Simulation summary

formula	case	functional	remark	result
step Rh(cyclo-CCH2CH2CHCHCH2CH2CH)* → Rh* + cyclo-CCH2CH2CHCHCH2CH2CH* on Rh(211) + 15.0 O/nm²	surface cell area 1.07 nm²	optB88-vdW//rev-vdW-DF2	the same calculation in rev-vdW-DF2 missed its lab check on clean surfaces' barriers; the surface itself rearranges; the search may have missed a lower arrangement of the layer; a lower path may have been missed; only an estimate, as no saddle converged	activation energy (E_a) relative to the adsorbed reactant state 1.31 eV
IrF6* dissociation to IrF5* and F* on the Al/Ir-terminated IrAl(110) surface at a preadsorbed CH3CH(CH2)CH3 coverage of 2.9 nm⁻²	surface cell area 1.02 nm²	RPBE//rev-vdW-DF2	-	activation energy (E_a) relative to the adsorbed reactant state 0.16 eV
N2H4(ads) → NH2NH(ads) + H(ads) on chd-precovered (1.2 nm⁻²) Ru(10-15)	1.69 nm² cell, chd: 1,3-cyclohexadiene	RPBE//rev-vdW-DF2	-	activation energy (E_a) relative to the adsorbed reactant state 1.06 eV; transition-state energy relative to the separately adsorbed products 1.65 eV
CH2C(O)CHC(O)O(ads) → CH2C(O)CHCO(ads) + O(ads) on the Pt(111) surface	-	RPBE//rev-vdW-DF2	-	activation energy (E_a) relative to the adsorbed reactant state 1.53 eV